Calculated properties

crystal & space group & case & functional & remark & result \\
\hline
Cu & Fm-3m & ordered alloy with Cr on 1 of 16 Cu sites, neutral Cu15Cr cell of symmetry Im-3m, in tension along [110], other stresses relaxed & r2SCAN meta-GGA & - & magnetic moment per 16-atom cell at 8.1% tensile strain 4.18 μ_B; magnetic moment per 16-atom cell at 8.8% tensile strain 4.18 μ_B; magnetic moment per 16-atom cell at 10% tensile strain 4.18 μ_B \\
Co & Fm-3m & in shear on (111) along [11-2], other stresses relaxed & DFT (PBEsol) & past the first instability in PBEsol & net magnetic moment of the 1-atom cell under a shear strain of 10.5% 1.62 μ_B; net magnetic moment of the 1-atom cell under a shear strain of 12.2% 1.63 μ_B; net magnetic moment of the 1-atom cell under a shear strain of 14% 1.64 μ_B; net magnetic moment of the 1-atom cell under a shear strain of 15.7% 1.64 μ_B; net magnetic moment of the 1-atom cell under a shear strain of 17.5% 1.64 μ_B; net magnetic moment of the 1-atom cell under a shear strain of 21% 1.65 μ_B \\